crystal & case & functional & remark & solution energy (taking up wurtzite BeO and giving off monoclinic HfO2) [eV per Be] & change on doping in the vacuum-level step (face near the dopants minus far face) [eV] \\
\hline
free-standing (101) slab of tetragonal (P42/nmc) HfO2 with 6 cation layers & indexing cell: 3.6 × 3.6 × 5.2 Å, surfaces: bare, defects per 45 Å² cell: 1 Be_Hf and 1 V_O, dopant position: outermost cation layer & LDA on r2SCAN+rVV10 geometries & not checked against measurements; the doped film is only metastable & 1.088 & 0.04 \\